CaCuBi [P63/mmc], (10-10) surface, ending in Cu (out of CuBi) over Bi (out of CuBi) and 2 Ca by r²SCAN+rVV10 -> surface energy γ 0.94 J/m²
MgB2C2 [Cmce], (112) surface, ending in half a plane of B4C2 over C by r2SCAN -> surface energy γ 1.91 J/m²